First-principles data

BaCuFeF6 (barium copper iron fluoride) in P2_1/c, #14 was studied in r2SCAN+U, where its ΔEf equals -2.8 eV per atom. Within HSE06, Al2IrO6 (aluminum iridium oxide) in P-31c, #163 is found to have a calculated direct band gap of 1.28 eV. the Sr-W compound SrW3 in P-3m1, #164 was studied in r2SCAN (remark: the magnetic order is undecided), where its maximum local moment m_max equals 0.11 Bohr magnetons, its saturation magnetic polarisation Js equals 0.00 T and its Fermi-level spin polarization magnitude equals 1 %. Within r2SCAN+U, the (010) surface of CaFe6O10 (calcium iron oxide) in P-1, #2 (remark: may be polar) is found to have a specific surface energy of 1.3 J/m². HfIr12In3B2 in P-4m2 was studied in the RPA on the bulk modulus (on r2SCAN's orbitals), where its bulk modulus in the random-phase approximation equals 270 GPa. Within r2SCAN+rVV10, the Sc-Ag-Ga-Bi compound ScAg3GaBi3 in P4/nmm, #129 is found to have a density ρ of 9.68 g cm⁻³, a signed distance to the hull of all other phases (positive above) of 70 meV/atom, an atomization energy per atom of 3.21 eV per atom and a D(EF) of 0.41 per eV per atom. the V-Co-Pd-Cu compound V3Co2Pd2Cu in P4/mmm, #123 (double counting: fixed, bands: pbesol, kelvin: 600) was studied in PBEsol+DMFT at 600 K with a fixed double counting, where its proportion of states on the magnetic ions at the poorer edge of the DMFT band gap, defined as 0 if the gap is absent or set by a broad band equals 0.00 %. Within r2SCAN, Ba5Tc6O18 in P-6m2 is found to have a maximum local moment m_max of 1.39 Bohr magnetons, a saturation magnetic polarisation Js of 0.00 T and a Fermi-level spin polarization magnitude of 0.00 %. Within r2SCAN, the (0001) surface of Mn-Ir compound MnIr3 in P6_3/mmc, #194 is found to have a specific surface energy of 2.3 J/m². Within r2SCAN+rVV10, vanadium monoarsenide in P6_3/mmc, #194 is found to have a net magnetic moment μ of 0.0 Bohr magnetons per atom. Within r2SCAN+U, CdFe4V2O12 (cadmium iron vanadium oxide) in P6_3/mmc, #194 is found to have a ΔEf of -1.8 eV per atom. Cu4FeAl3O8 (copper iron aluminum oxide) in R-3m, #166 was studied in r2SCAN+U, where its incompressibility equals 178 GPa. Within HSE06, RaCN2 in I4/mcm, #140 is found to have a calculated VBM–CBM gap of 3.9 eV. The (321) surface of Nb-Ni compound Nb3Ni in Pm-3n, #223 (spin-unpolarized) was studied in r2SCAN, where its WF equals 3.8 eV. Au2CSe in P1, #1 was studied in r2SCAN+rVV10, where its density ρ equals 11.09 g cm⁻³, its signed distance to the hull of all other phases (positive above) equals 47 meV/atom, its atomization energy per atom equals 4.51 eV per atom and its D(EF) equals 0.17 per eV per atom. Within r2SCAN+rVV10, InSnGeN3 in Pna2_1, #33 (spin-unpolarized) is found to have a V/N of 16 Å3/atom. Tl4SnS4 (thallium tin sulfide) in P2/m, #10 was studied in r2SCAN+rVV10, where its ΔEf equals -0.4 eV per atom. Within r2SCAN, LiAg2VO4 (lithium silver vanadium oxide) in P2_1/c, #14 is found to have a net magnetic moment μ of 0.0 Bohr magnetons per atom. Within r2SCAN, Bi2MnO4 in P21/c is found to have a net magnetic moment μ of 0.0 Bohr magnetons per atom. GeMo2O7 in P21/c was studied in r2SCAN+rVV10, where its density ρ equals 5.85 g cm⁻³, its signed distance to the hull of all other phases (positive above) equals 33 meV/atom, its atomization energy per atom equals 5.63 eV per atom and its D(EF) equals 0.22 per eV per atom. SrCoSc2S6 (strontium cobalt scandium sulfide) in Cm, #8 was studied in r2SCAN, where its ΔEf equals -1.7 eV per atom. The (001) surface of low-temperature tetragonal La2NiO4 was studied in r2SCAN+U, where its specific surface energy equals 1.1 J/m². Within PBEsol+DMFT at 600 K, Sr7Al2Cr2Ti4Si2O17 in I4/mmm, #139 (double counting: following, bands: pbesol, kelvin: 600) is found to have a proportion of states on the magnetic ions at the poorer edge of the DMFT band gap, defined as 0 if the gap is absent or set by a broad band of 0.00 %. The (20-23) surface of NiAs-type CrTe in P63/mmc was studied in r2SCAN, where its WF equals 4.3 eV.